* CaCoCu2O4 (space group P4/mmm, no. 123): PBEsol+SOC density of states within about 0.2 eV of the Fermi level 0.712 states/eV per atom, largest spin moment on one atom 1.249 μB, largest orbital moment on one atom, in size 0.122 μB
* rhombohedral GeInTe$_{2}$ (space group R$\bar{3}$m), +1% uniaxial strain along [1-100], other dimensions held: vdW-DF3-opt1 density of states within about 0.2 eV of the Fermi level 0.440 states/eV per atom, mean Fermi velocity 7.192 10⁵ m/s
* VCrIr3Mn3 (space group P-6m2): HSE06 (remark: doubtful: a missing or small moment may come from starting with too little spin, or none) density of states within about 0.2 eV of the Fermi level 0.955 states/eV per atom
* Hf2Pb (space group Cmcm): SG4 density of states within about 0.2 eV of the Fermi level 0.798 states/eV per atom
* tetragonal AlRh$_{2}$Ta (space group P4/mmm), on the lattice of WRh2Al: LDA density of states within about 0.2 eV of the Fermi level 0.453 states/eV per atom, mean Fermi velocity 6.533 10⁵ m/s
* NiCu4 (space group I4/m), +2.4% biaxial strain in the (001) plane, other dimensions held: HSE03 density of states within about 0.2 eV of the Fermi level 0.318 states/eV per atom, energy relative to the unstrained cell 11.69 meV/atom, mean in-plane stress, positive in tension 6.357 GPa
* rhombohedral CaCu$_{2}$Ni (space group R3m): r2SCAN+rVV10 density of states within about 0.2 eV of the Fermi level 0.431 states/eV per atom, mean Fermi velocity 5.820 10⁵ m/s
* tetragonal AuCoP (space group P4/nmm): HISS+SOC density of states within about 0.2 eV of the Fermi level 0.232 states/eV per atom
* tetragonal AlBa$_{2}$Ca (space group P4mm): OFR2 density of states within about 0.2 eV of the Fermi level 1.281 states/eV per atom, mean Fermi velocity 2.535 10⁵ m/s
* tetragonal CCuLa$_{2}$Ru (space group P4/mmm): PBEsol density of states within about 0.2 eV of the Fermi level 0.539 states/eV per atom, shear modulus (Hill average) 37.21 GPa, Young's modulus (Hill average) 99.24 GPa, elastic constant C11 177.3 GPa, elastic constant C12 38.73 GPa, elastic constant C13 36.72 GPa
* monoclinic Cu$_{2}$Sn$_{2}$Sr (space group C2/m): WC density of states within about 0.2 eV of the Fermi level 0.409 states/eV per atom
* hexagonal AuGePr (space group P6$_{3}$mc): HSE06 density of states within about 0.2 eV of the Fermi level 0.147 states/eV per atom, spin polarisation near the Fermi level 79.12 %, largest spin moment on one atom 2.008 μB
* cubic InY$_{2}$Zn (space group Fm$\bar{3}$m), +0.5% biaxial strain in the (110) plane: r2SCAN+SOC density of states within about 0.2 eV of the Fermi level 0.642 states/eV per atom, mean Fermi velocity 3.773 10⁵ m/s, energy relative to the unstrained cell 0.521 meV/atom, mean in-plane stress, positive in tension 0.681 GPa
* tetragonal Cu$_{3}$Hf$_{2}$Sc (space group P4/mmm), on the lattice of ScHf2Rh3: AM05 density of states within about 0.2 eV of the Fermi level 1.169 states/eV per atom
* rhombohedral Al$_{2}$As$_{3}$In$_{3}$N$_{2}$ (space group R3m), on the lattice of In3Al2N2P3: TPSS density of states within about 0.2 eV of the Fermi level 0.068 states/eV per atom
* trigonal AgCu$_{3}$Ga$_{2}$ (space group P3m1): SCAN density of states within about 0.2 eV of the Fermi level 0.282 states/eV per atom
* trigonal AsGa$_{4}$N$_{3}$ (space group P3m1), +1.5% biaxial strain in the (10-10) plane: AM05 density of states within about 0.2 eV of the Fermi level 0.114 states/eV per atom
* tetragonal Ba$_{2}$CuF$_{2}$O$_{2}$ (space group I4/mmm), +3.6% shear strain between [110] and [001]: r²SCAN density of states within about 0.2 eV of the Fermi level 0.105 states/eV per atom, energy relative to the unstrained cell 1.678 meV/atom, shear stress 0.935 GPa
* MoAlB4 (space group P6/mmm): PBEsol density of states within about 0.2 eV of the Fermi level 0.378 states/eV per atom, shear modulus (Hill average) 143.7 GPa, Young's modulus (Hill average) 359.5 GPa, elastic constant C11 587.0 GPa, elastic constant C12 162.7 GPa, elastic constant C13 68.05 GPa
* tetragonal As$_{2}$Si$_{2}$TaTi (space group P4mm), on the lattice of TaVSi2As2: HISS density of states within about 0.2 eV of the Fermi level 0.211 states/eV per atom
* Hf2Cr3Pt (space group R-3m): HSE06 density of states within about 0.2 eV of the Fermi level 0.792 states/eV per atom
* tetragonal Ca$_{2}$Cl$_{2}$MnO$_{2}$ (space group I4/mmm): r2SCAN+rVV10 density of states within about 0.2 eV of the Fermi level 0.221 states/eV per atom, spin polarisation near the Fermi level -73.17 %, largest spin moment on one atom 4.090 μB
* trigonal S$_{3}$SeSnV (space group P3m1), on the lattice of SnTaS3Se: LAK density of states within about 0.2 eV of the Fermi level 0.481 states/eV per atom, spin polarisation near the Fermi level 82.22 %, largest spin moment on one atom 1.343 μB
* rhombohedral AlO$_{3}$Ti (space group R$\bar{3}$): SOGGA density of states within about 0.2 eV of the Fermi level 0.384 states/eV per atom, spin polarisation near the Fermi level 97.07 %, largest spin moment on one atom 0.825 μB